formula & system & method & remark & result \\
\hline
HBr on I-precovered Mo(110) (6.2 I/nm²) & 1.12 nm² cell & rev-vdW-DF2 & this method missed its lab check on clean surfaces & chemisorption or physisorption energy (negative if bound) -0.25 eV; adsorption energy difference from the bare surface (positive if weaker) 0.27 eV \\
adsorbed HI on Ni(111) & - & optB88-vdW//rev-vdW-DF2 & the same calculation in rev-vdW-DF2 missed its lab check; some starts fell apart, so it may be short-lived & chemisorption or physisorption energy (negative if bound) -0.59 eV \\
NMe3 adsorbed on W(110), with half a layer of O in threefold hollows (2×1) & coverage 0.88 per nm², intact & rev-vdW-DF2 & not checked against measurements & E$_{slab}$+ads − E$_{slab}$ − E$_{ads}$,free -0.85 eV \\
CH3CH2SH on pristine AlN(10$\bar{1}$0) & coverage 1.08 per nm², intact & rev-vdW-DF2//r2SCAN+rVV10 & not checked against measurements; at best metastable, as a reacted form is lower in r2SCAN+rVV10 & E$_{slab}$+ads − E$_{slab}$ − E$_{ads}$,free -1.31 eV \\
aniline/Cu(100) (clean surface) & coverage 0.99 per nm², intact & vdW-DF2 & the same calculation in r2SCAN+rVV10 missed its lab check & E$_{slab}$+ads − E$_{slab}$ − E$_{ads}$,free -0.74 eV \\
N2 adsorbed on Co/Si-terminated CoSi(100) precovered with 15.4 Si per nm² & 1.17 nm² cell & r2SCAN+rVV10//rev-vdW-DF2 & the same calculation in rev-vdW-DF2 missed its lab check on clean surfaces; the slab's lower magnetic state isn't used & chemisorption or physisorption energy (negative if bound) -0.14 eV \\
PH$_{3}$ on the (101) surface of α-cristobalite SiO$_{2}$ carrying 4.9 Si–CH$_{3}$ groups per nm² & coverage 0.61 per nm², intact & ωB97M-V//r2SCAN+rVV10 & not checked against measurements & E$_{slab}$+ads − E$_{slab}$ − E$_{ads}$,free -0.19 eV \\
Hf(NMe2)4 adsorbed on Si0.5Ge0.5(100)-(2×1), with one Cl on each dimer atom & coverage 0.82 per nm², intact & rev-vdW-DF2//r2SCAN+rVV10 & not checked against measurements; one random arrangement of the alloy; at best metastable, as a reacted form is lower in r2SCAN+rVV10 & E$_{slab}$+ads − E$_{slab}$ − E$_{ads}$,free -0.49 eV \\
CHF$_{3}$ on the fully Si–H terminated 4H-SiC(0001) surface & coverage 1.02 per nm², intact & r2SCAN+rVV10 in VASP & not checked against measurements & E$_{slab}$+ads − E$_{slab}$ − E$_{ads}$,free -0.15 eV \\
AlF$_{3}$ adsorbate on the Al/Rh-terminated RhAl(110) facet & - & RPBE//rev-vdW-DF2 & the same calculation in rev-vdW-DF2 missed its lab check & chemisorption or physisorption energy (negative if bound) -1.35 eV; formation energy (reference species: Al(s), HF(g), H$_{2}$(g)) -4.86 eV \\
W(CO)6 adsorbed on Si(100)-(2×1), with one Cl on each dimer atom & coverage 0.85 per nm², intact & HSE06-D3//r2SCAN+rVV10 & not checked against measurements & E$_{slab}$+ads − E$_{slab}$ − E$_{ads}$,free -0.37 eV \\
trisilylamine adsorbed on bare monoclinic ZrO2(-111) & coverage 0.75 per nm², intact & r2SCAN+rVV10 & not checked against measurements; at best metastable, as a reacted form is lower in r2SCAN+rVV10 & E$_{slab}$+ads − E$_{slab}$ − E$_{ads}$,free -1.60 eV \\
CO$_{2}$ adsorbed on Ni-terminated δ-Ni$_{2}$Si(100) (axes b < a < c) & - & rev-vdW-DF2 & this method missed its lab check & chemisorption or physisorption energy (negative if bound) -0.42 eV; formation energy referenced to gas-phase H$_{2}$O, CH$_{4}$ and H$_{2}$ 1.57 eV \\
octafluorocyclobutane adsorbed on bare bixbyite In2O3(111) & coverage 0.56 per nm², intact & ωB97M-V//r2SCAN+rVV10 & not checked against measurements & E$_{slab}$+ads − E$_{slab}$ − E$_{ads}$,free -0.62 eV \\
atomic H adsorbed on TiN(111), with a full layer of O in the places of the next N & coverage 1.08 per nm² & RPA@PBEsol//r2SCAN+rVV10 & not checked against measurements; an idealized termination & E$_{slab}$+ads − E$_{slab}$ − E$_{ads}$,free -2.53 eV \\
C$_{2}$H$_{2}$ adsorbed on the Si-terminated (112) surface of tetragonal MoSi$_{2}$ & - & RPBE//rev-vdW-DF2 & the same calculation in rev-vdW-DF2 missed its lab check & chemisorption or physisorption energy (negative if bound) -1.64 eV; ΔE$_{form}$ (ref. CH$_{4}$(g) and H$_{2}$(g)) 2.89 eV \\
adsorbed CH$_{4}$ on an isolated S-deficient MoS$_{2}$ monolayer, one out of every 16 upper-face S atoms being absent & coverage 0.72 per nm², intact & ωB97M-V//r2SCAN+rVV10 & not checked against measurements & E$_{slab}$+ads − E$_{slab}$ − E$_{ads}$,free -0.21 eV \\
Rh(211) with adsorbed cyclo-C(CH$_{2}$CH$_{3}$)CH$_{2}$CH$_{2}$CH$_{2}$CH & - & RPBE//rev-vdW-DF2 & the same calculation in rev-vdW-DF2 missed its lab check & chemisorption or physisorption energy (negative if bound) -0.46 eV; ΔE$_{form}$ (ref. CH$_{4}$(g) and H$_{2}$(g)) 6.34 eV \\
Al[N(CH$_{3}$)$_{2}$]2Cl adsorbate on the Al-terminated Al$_{3}$Ta(110) slab & - & RPBE//rev-vdW-DF2 & the same calculation in rev-vdW-DF2 missed its lab check & chemisorption or physisorption energy (negative if bound) -1.56 eV; formation energy E$_{f}$ with respect to solid aluminum and gaseous CH$_{4}$, NH$_{3}$, HCl and H$_{2}$ 1.64 eV \\
octafluorocyclobutane adsorbed on amorphous HfO2 with 6.7 OH per nm² & coverage 0.84 per nm², intact & HSE06-D3//r2SCAN+rVV10 & not checked against measurements; one small patch, and a learned potential made the glass & E$_{slab}$+ads − E$_{slab}$ − E$_{ads}$,free -0.55 eV \\
MoO$_{2}$Cl$_{2}$ on an isolated monolayer of WS$_{2}$ & coverage 0.72 per nm², intact & RPBE-D3//r2SCAN+rVV10 & not checked against measurements & E$_{slab}$+ads − E$_{slab}$ − E$_{ads}$,free -0.52 eV \\
methanol molecule adsorbed on the clean (110) surface of RuAl & coverage 1.00 per nm², intact & vdW-DF2 & the same calculation in r2SCAN+rVV10 missed its lab check & E$_{slab}$+ads − E$_{slab}$ − E$_{ads}$,free -0.53 eV \\
NH$_{3}$ adsorbed on a (111) iridium surface already carrying 3.1 acetylacetonate groups per square nanometer & 1.61 nm² cell, acac: acetylacetonate & r2SCAN+rVV10//rev-vdW-DF2 & the same calculation in rev-vdW-DF2 missed its lab check on clean surfaces; the layer rearranges into a higher form than its reference, and a lower one may exist; the layer has a lower arrangement that the search missed; the search may have missed a lower arrangement of the layer & chemisorption or physisorption energy (negative if bound) -1.07 eV \\
CH$_{3}$I adsorbate on the Al/Ir-terminated IrAl(110) facet & - & rev-vdW-DF2 & this method missed its lab check & chemisorption or physisorption energy (negative if bound) -0.92 eV; formation energy referenced to gas-phase CH$_{4}$, HI and H$_{2}$ -0.26 eV \\